Neutral nickel on the palladium site (next to 4 Ni and 8 Pd) in Pd₃Ni (space group P4/mmm) (32-atom cell) was studied in GGA-PBEsol, where its density of states within about 0.4 eV of the Fermi level equals 1.461 states/eV per atom, its spin polarisation near the Fermi level equals -40.74 %, its net spin moment of the cell equals 14.23 μB and its largest spin moment on one atom equals 0.908 μB. Within rVV10, TaVSn₂Se₈ (space group P1̄) is found to have a net moment of 0.11 μB per atom. Within PET-OMat-S (machine-learned potential), Ag₂In₂SSe₃ (space group C2) is found to have a shear modulus (Hill average) of 14.76 GPa, a Young's modulus (Hill average) of 39.94 GPa, a highest zone-centre vibration of the computed cell of 278.5 cm⁻¹, a Poisson's ratio (Hill average) of 0.353, a longitudinal speed of sound in a polycrystal of 3.499 km/s and a transverse speed of sound in a polycrystal of 1.668 km/s. The (11-20) surface of RbMgCrF6 (space group P312) (5.2 Å film) was studied in r²SCAN, where its largest spin moment on one atom equals 2.442 μB.